Simulation summary

We ran rev-vdW-DF2 on the reaction RuCp2* → Ru(Cp)* + (Cp)* on Al-terminated RuAl(100) precovered with 5.0 C2H5 per nm² (1.61 nm² cell) (remark: this method missed its lab check on clean surfaces' barriers; a lower path may have been missed; DFT didn't follow the whole path) and found that its activation barrier from the adsorbed reactant is 3.10 eV and its energy of the transition state relative to the gas-phase reactant is 2.65 eV.